| Compound | Space group | System | Method | Remark | Result |
|---|---|---|---|---|---|
| TiSiO4 | I-4, no. 82 | biaxially strained by +1.5% in the (001) plane | DFT (PBEsol) | doubtful | smallest first-neighbour distance of oxygen 1.626 Å |
| Al2CaO4 | P21/m, no. 11 | - | HSE06 hybrid DFT | - | smallest first-neighbour distance of oxygen 1.872 Å; longest O–neighbour distance in the first coordination sphere 1.986 Å |
| WO3 | P4/nmm | +4.5% shear strain between [001] and [110] | HSE06 hybrid DFT | doubtful: two programs disagree under PBEsol | smallest first-neighbour distance of oxygen 1.725 Å |
| high-pressure clinoenstatite (MgSiO3) | - | - | HSE06 hybrid DFT | - | smallest first-neighbour distance of oxygen 1.587 Å; longest O–neighbour distance in the first coordination sphere 1.673 Å |
| thortveitite-type Co2As2O7 | - | - | HSE06 hybrid DFT | doubtful: two programs disagree under PBEsol | smallest first-neighbour distance of oxygen 1.672 Å; longest O–neighbour distance in the first coordination sphere 1.705 Å |
| HgMgO2 | R-3m, no. 166 | - | r2SCAN meta-GGA | doubtful: two programs disagree under PBEsol | smallest first-neighbour distance of oxygen 1.996 Å |
| WAlO4 | C2/m | - | HSE06 hybrid DFT | - | smallest first-neighbour distance of oxygen 1.886 Å; longest O–neighbour distance in the first coordination sphere 2.020 Å |
| Na2KPOS3 | Cm, no. 8 | - | r2SCAN meta-GGA | - | smallest first-neighbour distance of oxygen 1.531 Å; longest O–neighbour distance in the first coordination sphere 1.531 Å |
| β-V2O5 | - | - | r²SCAN+D3(BJ) | doubtful | smallest first-neighbour distance of oxygen 1.559 Å |
| Nb2CuS5O | P1, no. 1 | uniaxial strain ε = +3% along [010] | r2SCAN meta-GGA | doubtful: two programs disagree under PBEsol | smallest first-neighbour distance of oxygen 1.848 Å |